Simulation summary

| compound | symmetry | theory | calculated E_gap [eV] |
|---|---|---|---|
| Sc3Sb | Pm-3n | HSE06 | 0.0 |
| V2Se5 | P21/m | vdW-DF-cx | 0.0 |
| Zr4CN3 | Pmmm | HISS | 0.0 |
| CaSiPAs | I212121 | LDA | 1.0 |